Calculated properties

r2SCAN on HSE06 geometries gives a substitutional Be impurity at the B site adjacent to a N vacancy defect in h-BN [P6_3/mmc] (measured host lattice constants, roughly C2v-symmetric defect with q = -1 and spin quantum number 1/2) a net spin magnetization summed over all B sites of 0.81 electrons, a net spin magnetization summed over all Be sites of 0.08 electrons and a net spin magnetization summed over all N sites of 0.11 electrons.
rev-vdW-DF2 gives the decomposition SiClCH3* → CH3* + SiCl* on Si/Ti-terminated C54-structured TiSi2(131) (axes a < b < c) a length of the breaking C-Si bond in the transition state of 2.27 angstrom, a magnitude of the imaginary frequency at the transition state in the rigid-slab approximation of 252 cm^-1, a q_ads(TS), net Bader charge of -0.75 e and an E_ZPE(TS) − E_ZPE(IS) of -0.06 eV.
transition-state theory on RPBE//r2SCAN+rVV10 predicts that the reaction P(SiH3)3(g) → P(SiH3)2* + SiH3* (dissociative adsorption) at the two atoms of one dimer (bare Si and bare Si) on otherwise Cl-terminated Si(001)-(2×1) (lateral cell size 2.36 nm²) (remark: r2SCAN+rVV10 missed its lab check on barriers) has a log_10 r for barrier crossing from the gas phase (r in s⁻¹ per unoccupied site, p = 1 Torr, T = 600 °C) of -4.2, a log_10 r for barrier crossing from the gas phase (r in s⁻¹ per unoccupied site, p = 1 Torr, T = 800 °C) of -3.6 and a log_10 r for barrier crossing from the gas phase (r in s⁻¹ per unoccupied site, p = 1 Torr, T = 1000 °C) of -3.2.
binary-encounter-Bethe (BEB) theory on G0W0 levels//ωB97X-D3(BJ) predicts that gaseous RuI2 (name: ruthenium diiodide) (remark: not checked against measurements) has a peak value of the total electron ionisation cross-section Q_ion of 16.9 Å² and an electron energy E_max at peak ionization cross section of 57 eV.
r2SCAN on HSE06 geometries predicts that Zr on Hf's site next to a vacancy of O in monoclinic HfO2 [P21/c] (charge -1, spin 1/2, on the O site with 4 Hf at a mean 2.20 Å, about C1 symmetry, nucleus: Hf with 6 O at 2.08 to 2.21 Å, 3.27 Å from the atom with the most spin) (remark: hardly checked against measurements for such a metal; the orbital term is left out, and may be large; the isotropic part lacks core polarization) has an isotropic component of the ¹⁷⁷Hf hyperfine tensor of -24.7 MHz and an axial part (A∥ − A_iso)/2 of the ¹⁷⁷Hf hyperfine tensor of 5.38 MHz.
r2SCAN on HSE06 geometries predicts that Be on Ga's site next to Hf on Ga's site in β-Ga2O3 [C2/m] (charge +1, spin 1/2, on the Ga site with 4 O at a mean 1.84 Å and the Ga site with 6 O at a mean 2.00 Å, about C1 symmetry, nucleus: O with 1 Be at 1.60 Å and 2 Ga at 1.83 to 1.94 Å, 2.66 Å from the atom with the most spin) has a quadrupolar coupling constant χ of oxygen-17 of 5.04 MHz and an atomic spin population (Voronoi partitioning) of 0.045 electrons.
HISS gives a substitutional Cu impurity at the Mg site in MgO (total magnetic moment 2 μB for q = +1 and 1 μB for q = 0) a mass-weighted lattice relaxation ΔQ between the +1 and 0 charge states of 1.35 amu^½ Å and a maximum displacement of any atom between the q = +1 and q = 0 geometries of 0.17 angstrom.
r2SCAN+rVV10 gives the reaction N-ZrCl3* + NH3 + NH3 → N-ZrCl2(NH2)* + NH3·HCl (co-reactant's ligand exchange; following N-H* + ZrCl4 → N-ZrCl3* + HCl; the grafted Zr is bonded to one N and three NH2 of the surface) on β-Si3N4(0001) surface with 6.0 NH2/nm² and 6.0 NH/nm² (lateral cell area of 1.50 nm²) (remark: not checked against measurements) a coadsorption energy of the two molecules prior to reaction (negative when bound) of -0.92 eV and a ΔE_rxn from the separated reactants to the adsorbed products, prior to desorption of -0.40 eV.
LC-ωPBE-D3(BJ)/SMD//B3LYP-D4 predicts that the aqueous cleavage of the Si-Si bond of Si(OH)3-SiH2BH3⁻ (a cluster model of boron-doped silicon) by water (in neat water with 3 additional explicit waters, associative route) (remark: this method missed its lab check; the change with temperature is unreliable) has a log₁₀(k_TST/s⁻¹) per bond (pure H₂O, 80 °C) of -14.2 and a log₁₀(k_TST/s⁻¹) per bond (pure H₂O, 160 °C) of -11.0.
r²SCAN gives an extra Ir atom in amorphous sp²-bonded BN (charge 0, mean over cells' lowest sites) (remark: this method missed its lab check; the glass is a bond-switching model; the guest binds to a flaw of the glass in some cells) a nearest-neighbor distance of Ir of 1.99 angstrom.
PBEsol on r2SCAN+rVV10 geometries gives a ferroelectric Pca2_1 Hf0.5Zr0.5O2(001) film sandwiched between O-terminated IrO2(100) electrodes under short-circuit conditions (8 cation planes thick, ordered alloy, rutile IrO2 strained to fit the film, abrupt single-domain model, polarization counted from cubic fluorite, with 1/2 O added and 1/2 H added for each outermost cation at its top interface, polarized away from the top interface) (remark: not checked against measurements; the reference film became distorted at an interface) a change in conduction band offset at the top electrode relative to the stoichiometric interface of 0.21 eV.
optB88-vdW//rev-vdW-DF2 predicts that adsorbed Al(CH3)3 on IrAl(110) (mixed Al/Ir termination, CH2CHCH2 precoverage 2.9 nm⁻²) (lateral cell area: 1.02 nm²) (remark: the same calculation in rev-vdW-DF2 missed its lab check on clean surfaces; a bond is so stretched that an adsorbate may be little more than its pieces; an adsorbed state may be short-lived; it may split as it lands) has an adsorption energy ΔE_ads (exothermic negative) of -1.50 eV and a weakening of adsorption relative to the clean surface (positive if weaker) of 0.26 eV.
r²SCAN gives cleavage fracture on a (111) plane decorated with Sn_Cu substitutional defects in cubic Cu [Fm-3m] (Sn coverage 6.03 atoms nm⁻² or 1 per 3 primitive 1×1 cells, no net cell charge, cleavage through a 2.06 Å interlayer gap) (remark: not checked against measurements) a change in rigid work of separation per Sn atom relative to the pure crystal of -1.26 eV, a σ_max of the rigid traction–separation curve of 14.1 GPa and a relative change in maximum cleavage stress compared with the pristine crystal of -36.4 %.
RPBE on r2SCAN geometries predicts that Y on Ni's site in amorphous Ni50Ta50 (mean over sites) (remark: the same calculation in r2SCAN missed its lab check; a learned potential made the glass; some hops differ from the host atom's; only 1 site gave a value; sites were chosen for an easy hop of the host's atom) has a relative activation energy for vacancy hopping vs Ni (barrier difference less binding) of -1.75 eV.
HISS predicts that an O vacancy–Cl complex in the interface region of SiO2 on Si3N4 (0.2 Å into the a-Si3N4 from interface 1) (remark: one site in one model; a metastable level in HSE06; the defect moves or rebonds away from this site; the same calculation in HSE06 missed its lab check) has a (0/-1) charge transition level above the VBM of amorphous Si3N4 of 2.02 eV.
r²SCAN gives an O atom (bonded to 1 In, 1 Ga and 2 Zn; 2.87 Å from the defect) at an O vacancy holding one H (charge +1; as H on metal; the missing O was bonded to 1 In, 1 Ga and 2 Zn; nearest metals Ga at 1.9 Å, Zn at 2.3 Å, In at 2.5 Å, Zn at 2.6 Å and Ga at 3.2 Å) in amorphous oxide with a metal composition of In:Ga:Zn = 3:2:1 (remark: not checked against measurements; a learned potential made the glass; includes a lasting rearrangement of the glass; without the cell's charged background, about 0.2 eV higher per unit of positive charge; with the core hole its sign may differ) a ΔEB(O 1s, initial state) with respect to the pristine-film O average of -0.34 eV and a change in the atom's initial-state O 1s binding energy on introducing the defect of 0.22 eV.